First-principles data

AuCMnSc₂ (No. 123) was studied in HSE06 (remark: not the ground state), where its density of states within about 0.2 eV of the Fermi level equals 0.256 states/eV per atom and its spin polarisation near the Fermi level equals 40.54 %.
Within MEAM (force field), V7Ni (I4/mmm) is found to have a lowest optical phonon at the zone centre (negative if imaginary) of 146.9 cm⁻¹.
Within SCAN, ε-trinickel nitride is found to have a density of states within about 0.2 eV of the Fermi level of 0.556 states/eV per atom.
Ca2GeSe4 (Cmmm) was studied in SevenNet-l3i5 (machine-learned potential), where its shear modulus (Hill average) equals 20.74 GPa, its Young's modulus (Hill average) equals 53.06 GPa, its Poisson's ratio (Hill average) equals 0.279, its longitudinal speed of sound in a polycrystal equals 4.142 km/s, its transverse speed of sound in a polycrystal equals 2.293 km/s and its elastic Debye temperature equals 249.9 K.